Computed values

formula & space group & functional & spin-splitting energy ΔE (VB) [meV] & spin-splitting coefficient αVB [eV Å] & SOC-induced conduction-band spin splitting [meV] & spin-splitting strength α in the conduction band [eV Å] \\
\hline
Ac2Cs3LaTe6 & C2/m, no. 12 & r2SCAN+SOC & 0.00 & 0.00 & 0.00 & 0.00 \\